DFT results

At the PBEsol level, ScAl$_{3}$Se$_{4}$Te$_{2}$ (C2) shows a mean separation ⟨d⟩ between scandium and its 6 closest neighbors of 2.733 angstrom and a mean separation ⟨d⟩ between aluminum and its 6 closest neighbors of 2.640 angstrom.